Calculated properties

compound & symmetry & system & functional & remark & result \\
\hline
TiTa6Nb2 & P-3m1 & (11-20) surface, 6.9 Å film & DFT (PBEsol) & - & WF 4.8 eV \\
ordered Mg0.5Cd0.5Te & R3m & - & HSE06 hybrid DFT & - & a 4.610 Å; c-axis length 45.07 Å; crystal density 4.708 g/cc; average nearest-neighbor distance ⟨dNN⟩ 2.814 Å; separation of the closest pair of atoms 2.798 Å \\
Ba2Nb5O9 & P4/mmm & Ta substituting for Nb (5-fold site), 1 in 10 & HSE06 hybrid DFT & - & density of electronic states g(E) within roughly 0.4 eV on either side of the Fermi level 0.118 states/eV per atom \\
RhCo2 & P4/nmm & (100) slab, slab thickness = 5.2 Å & PET-OMat-S (machine-learned potential) & - & surface formation energy 2.3 J m-2 \\
TiNbAl2 & P4/mmm & Ta at the Nb position (Ta_Nb), 1/8 substitution & PET-MAD-S 1.6 (machine-learned potential) & - & ΔE_sub 0.2 eV \\
TiMoCu & P4/nmm & (100) slab, slab thickness = 7.8 Å & DFT-LDA & doubtful: it includes the strain energy of another functional's geometry & surface formation energy 2.9 J m-2 \\
H6PNO4 & I-42d & Ge substituting for P, 1 in 4 & vdW-DF-cx & doubtful: it includes the strain energy of another functional's geometry & ΔE_sub 4.7 eV \\
Co2PtCu5 & Cmmm & Mn at the Co position (Mn_Co) (next to 2 Co and 10 Cu), 1/8 substitution & DFT (PBEsol) & - & ΔE_sub -0.4 eV \\
Sr2Ag2Ge & C2/c & - & PET-OMat-S (machine-learned potential) & - & bulk modulus K 40 GPa \\
NbMo & Fd-3m & - & r2SCAN+rVV10 & - & volume per atom 17 Å³ per atom \\
In4AlP2Sb3 & C2 & (100) surface, 19.5 Å film & DFT (PBEsol) & - & theoretical Eg 0.8 eV \\
ordered In0.25Al0.75As0.75Sb0.25 & P3m1 & - & GAM & - & hole eff. mass (directional harmonic avg.) 0.200 m_0 \\
ZrNbSi2As2 & P4mm & neutral Nb vacancy (V_Nb), relative to the pure elements, supercell of 24 atoms & DFT (PBEsol) & - & energy of formation 4.1 eV \\
Ti3Sn & Pm-3m & Ga at the Sn position (Ga_Sn), 1/8 substitution & r2SCAN meta-GGA & - & ΔE_sub -0.1 eV \\
LaRhSi & P2_13 & - & HSE12s+SOC & - & density of electronic states g(E) within roughly 0.4 eV on either side of the Fermi level 0.327 states/eV per atom \\
orthorhombic perovskite NaOsO3 & - & - & TM & - & density of electronic states g(E) within roughly 0.4 eV on either side of the Fermi level 0.634 states/eV per atom \\
AgIn2PSe2 & I-4m2 & (100) slab, slab thickness = 8.4 Å & DFT (PBEsol) & - & ionisation energy 4.6 eV \\
CuAsTe3 & Cmc2_1 & - & DFT (PBEsol) & without LO-TO splitting & highest Γ-point phonon frequency 193 1/cm \\
Ca5Si2Bi & Fmmm & - & HSE06 hybrid DFT & - & density of electronic states g(E) within roughly 0.4 eV on either side of the Fermi level 0.247 states/eV per atom \\
CaPb2SnTe4 & P2/m & - & mBEEF & doubtful & hole eff. mass (directional harmonic avg.) 0.076 m_0 \\
YInI6 & C2 & nanosheet, 1-layer & HISS & - & EA 4.4 eV \\
La6NO5 & C2/m & - & BEEF-vdW & - & density of electronic states g(E) within roughly 0.4 eV on either side of the Fermi level 0.483 states/eV per atom \\
TiTaMo2 & Cmcm & (001) slab, slab thickness = 9.0 Å & HSE03 & - & WF 4.7 eV \\
In3Ga3AsSb5 & P3m1 & neutral In-on-Ga antisite (site 3 of 3), 36-atom cell & r2SCAN meta-GGA & - & theoretical ε(lowest unoccupied) − ε(highest occupied) 0.000 eV \\